Calculated properties

Q: What does DFT-r2SCAN give for a neutral Pt vacancy (site 3 of 4) in Ta2Pt9Ni in P4/mmm (24-atom cell)?
A: The density of states within about 0.4 eV of the Fermi energy is 0.493 states/eV per atom, the spin polarization near the Fermi level is -27.64 %, the net spin magnetization integrated over the cell is 2.964 Bohr magnetons and the maximum site-projected spin moment is 1.141 Bohr magnetons.